compound & symmetry & case & theory & remark & isotropic ²⁷Al HFCC [MHz] & ²⁷Al anisotropic hyperfine constant b (A∥ = a + 2b) [MHz] \\
\hline
wurtzite AlN & P63mc & Si on Al's site next to Zr on Al's site, charge 0, spin 1, about C1 symmetry, nucleus: Al with 4 N at 1.84 to 1.91 Å, 3.19 Å from the atom with the most spin & HSE & the isotropic part lacks core polarization & 6.10 & 0.47 \\
sapphire (alumina) & - & F$_{\mathrm{O}}$-F$_{\mathrm{O}}$, charge -1, spin 1/2, about C1 symmetry, nucleus: Al with 5 O at 1.89 to 2.07 Å, 2.61 Å from the atom with the most spin & PBEsol on HSE06 geometries & this charge is never the stable one; the isotropic part lacks core polarization & 578 & 17.0 \\